Simulation summary

When Ba3VSe5 (space group I4/mcm) is calculated with r²SCAN (remark: without LO-TO splitting), the ω_max(Γ) is 340 cm-1.

When BaTa2S6 (space group P-31m) is calculated with r²SCAN (remark: without LO-TO splitting), the ω_max(Γ) is 397 cm-1.

We ran HSE06 on Cd5S3Te2 (space group I-4m2) (remark: without LO-TO splitting) and found that its ω_max(Γ) is 266 cm-1.

We ran PBEsol on Be2Hg2ZnS5 (space group I-4m2) (-3.6% [110] uniaxial strain) (remark: without LO-TO splitting) and found that its ω_max(Γ) is 575 cm-1.

We ran PET-MAD-S 1.6 (machine-learned potential) on YAuIn (space group P-62m) (using the YPdIn cell parameters) (remark: without LO-TO splitting) and found that its ω_max(Γ) is 182 cm-1.

When CuCd2GaS4 (space group I-4) is calculated with PBEsol (remark: without LO-TO splitting), the ω_max(Γ) is 343 cm-1.

When BeCd3Se4 (space group I-42m) (using the BeZn3Se4 cell parameters) is calculated with HSE06 (remark: without LO-TO splitting), the ω_max(Γ) is 600 cm-1.

When Mg3Pd6Ag2Au (space group C2/m) (+1.6% biaxial strain in the (001) plane, other dimensions held) is calculated with r²SCAN (remark: without LO-TO splitting), the ω_max(Γ) is 233 cm-1.

When Mg3Pd3In (space group R-3m) is calculated with PET-OMat-S (machine-learned potential) (remark: without LO-TO splitting), the ω_max(Γ) is 277 cm-1.

When Mg3CdS4 (space group P-43m) is calculated with PBEsol (remark: without LO-TO splitting), the ω_max(Γ) is 340 cm-1.

We ran HSE06 on L12 Fe3Ge ((001) plane strained biaxially by +1.6%) (remark: without LO-TO splitting) and found that its ω_max(Γ) is 294 cm-1.

We ran HSE06 on Mn2CoB2 (space group Cmmm) (remark: without LO-TO splitting) and found that its ω_max(Γ) is 845 cm-1.

We ran HSE06 on AgCuGa2O4 (space group P-6m2) (at p = 4.5 GPa) (remark: without LO-TO splitting) and found that its ω_max(Γ) is 769 cm-1.

We ran HISS+SOC on Ba2AlSbO6 (space group Fm-3m) (remark: without LO-TO splitting) and found that its ω_max(Γ) is 773 cm-1.

When BaSrHf2O6 (space group R3) (at p = 2.5 GPa) is calculated with PBEsol (remark: without LO-TO splitting), the ω_max(Γ) is 677 cm-1.

When YNi3Cu2 (space group P6/mmm) ((0001) plane strained biaxially by +1.5%, remaining dimensions unchanged) is calculated with r²SCAN (remark: without LO-TO splitting), the ω_max(Γ) is 300 cm-1.